DFT results

Within r2SCAN meta-GGA, calcium bismuth manganese oxide (Ca2BiMnO6) (Cmc21, No. 36) (window: 600 1000) is found to have a frequency of the strongest IR mode between 600 and 1000 cm⁻¹ of 772 cm⁻¹, an integrated intensity of the strongest infrared band in the 600–1000 cm⁻¹ region of 935 km/mol per formula unit, a total IR intensity per unit volume between 600 and 1000 cm⁻¹ of 18.33 km/mol per Å³, an intensity of the strongest IR band in the 600–1000 cm⁻¹ region relative to the total IR intensity at all frequencies of 13 % and an ω_max(Γ) without LO-TO splitting of 815 cm⁻¹.